| Compound | Space group | System | Method | Result |
|---|---|---|---|---|
| LiCaBi intermetallic | P6₃mc | - | PET-OMAD-S+D3(BJ) (machine-learned potential) | lowest zone-center optical phonon frequency (negative if imaginary) 23.29 cm-1; average lattice thermal conductivity at 300 K 3.150 W/mK; κL perpendicular to c at 300 K 3.280 W/mK; c-axis lattice thermal conductivity at 300 K 2.890 W/mK; mean phonon thermal conductivity κph at 300 K, excluding phonon-isotope scattering 3.178 W/mK |
| V3GaO6 | R3 | on the lattice of ScV3O6 | r²SCAN | lowest zone-center optical phonon frequency (negative if imaginary) -603.7 cm-1 |